According to LDA, FeAl₃Co₄ (P4/mmm, no. 123) (biaxial ε_∥ = +1%, (100) plane) has a magnetic moment of 0.66 Bohr magnetons per atom.
At the revPBE level, V₂S₅ (vanadium pentasulfide) (Cmmm, no. 65) (P = 1.5 GPa) shows a magnetic moment of 0.12 Bohr magnetons per atom.